DFT results

## amorphous Al2O3 surface with an OH density of 7.2 nm⁻², reaction O-H* + MoO2Cl2 → O-MoO2Cl* + HCl at a full inhibitor layer of 2,2,6,6-tetramethyl-3,5-heptanedione (enol) (bound by Hthd + OH* → C11H19O2* + H2O; 1.8 per nm²), less one molecule per cell,, cell footprint 1.11 nm², gas pressure set to 10 Pa
transition-state theory on r2SCAN+rVV10 results
remark: not checked against measurements; one patch of a glass that a learned potential made; the slab has a lower form; with estimated vibrations
log10 of the first-order rate constant for desorption of the gaseous product in s⁻¹ at 400 °C: 12.3
log10 of the reaction probability at 400 °C: 0.0